{"formula": "CrHf4NbN6", "sg": "P-3m1", "case": "+2.4% uniaxial strain along [0001]", "xc": "HSEsol", "maximum spin magnetic moment on a single atom [Bohr magnetons]": 2.462}
{"formula": "zirconium nitride", "sg": "Fm-3m", "case": "in the InN lattice", "xc": "PBEsol", "mean nearest-neighbour distance [Å]": 2.325, "Zr-site bond length averaged over the 6 nearest neighbours [Å]": 2.325}